r²SCAN run on Mg5RhIn2 (space group Amm2) finished: mean distance from Mg to its 12 nearest neighbours = 3.015 Å